Simulation summary

According to r2SCAN, a neutral Sr-site vacancy (VSr) in Sr5Al9 (space group R-3m, no. 166) (Wyckoff position 3a at (0, 0, 0), Sr-rich limit) has an E_f of 1.80 eV.
According to r2SCAN, a neutral Cu-site vacancy (VCu) in CuPS3 (space group P42/mnm, no. 136) (in the copper-rich limit) has an E_f of 0.94 eV.